Computed values

At the DFT-PBEsol level, a 5-atom Ru cluster on Ru(0001) (lowest form found, unreacted with the surface) (remark: the same calculation in r2SCAN+rVV10 missed its lab check) shows an island binding energy per atom with respect to well-separated adatoms (> 0 if bound) of 0.57 eV, a formation energy per atom relative to the bulk metal of 0.95 eV, an Eb/n relative to isolated gas-phase atoms (positive = bound) of 6.82 eV and a dissociation energy into adsorbed 3-atom and 2-atom clusters of 1.30 eV.